Calculated properties

| Crystal | Space group | Method | DMFT spectral gap in the paramagnetic state [eV] | DFT+DMFT mass enhancement factor | γ_DMFT per f.u. [mJ/(mol K²)] | Highest DMFT-calculated instantaneous local moment along the quantization axis [Bohr magnetons] | Maximum single-axis long-lived local moment of the paramagnetic phase from DMFT [Bohr magnetons] |
|---|---|---|---|---|---|---|---|
| FeAl2Si2 | C2/m | r2SCAN+DMFT at 600 K with a fixed double counting, paramagnetic | 0.0 | 1.30 | 5.6 | 1.59 | 0.20 |